Density: calculated and measured

### EuBN2 (R-3c)
| source | value | notes |
|---|---|---|
| lab | 6.79 g/cm³ | trigonal, X-ray density |
| r2SCAN | 6.66 g/cm³ | calculated |

### BaEr2Se4 (Pnma)
| source | value | notes |
|---|---|---|
| lab | 6.58 g/cm³ | CaFe2O4 type, X-ray |
| HSEsol | 6.8 g/cm³ | calculated |
| r2SCAN+rVV10 | 6.68 g/cm³ | calculated |

### NASICON-type Li3In2(PO4)3 (R-3)
| source | value | notes |
|---|---|---|
| lab | 3.72 g/cm³ | hexagonal low-temperature modification, single crystal, calculated from lattice parameters |
| r2SCAN | 3.63 g/cm³ | calculated |

### Ti2S (Pnnm)
| source | value | notes |
|---|---|---|
| lab | 4.6 g/cm³ | - |
| PBEsol | 4.99 g/cm³ | calculated |
| r2SCAN | 4.84 g/cm³ | calculated |

### PbAl2O4 (P21)
| source | value | notes |
|---|---|---|
| lab | 5640 kg/m³, or 5.64 g/cm³ | - |
| r2SCAN | 5.46 g/cm³ | calculated |

### Hg3S2I2 (Imma)
| source | value | notes |
|---|---|---|
| lab | 7.045 g/cm³ | orthorhombic, X-ray density |
| r2SCAN+rVV10 | 6.98 g/cm³ | calculated |
| HSEsol | 6.92 g/cm³ | calculated |

### AuI (P42/ncm)
| source | value | notes |
|---|---|---|
| lab | 8.25 g/cm³ | 293 K, pycnometry |
| r2SCAN+D3(BJ) | 8.309 g/cm³ | calculated |
| PBE+D3(BJ) | 8.563 g/cm³ | calculated |
| r2SCAN+D4 | 8.19 g/cm³ | calculated |
| r2SCANh | 7.65 g/cm³ | calculated |
| r2SCAN | 7.77 g/cm³ | calculated |

### monoclinic Bi2O3
| source | value | notes |
|---|---|---|
| lab | 9.04 g/cm³ | monoclinic |
| lab | 9 g/cm³ | bismite |
| lab | 9.371 g/cm³ | α (bismite), 298 K, X-ray density |
| lab | 9.33 g/cm³ | 296.45 K |
| r2SCAN | 9.27 g/cm³ | calculated |
| HSE06 | 9.08 g/cm³ | calculated |
| HSEsol | 9.56 g/cm³ | calculated |
| PBE | 8.93 g/cm³ | calculated |
| PBEsol | 9.515 g/cm³ | calculated |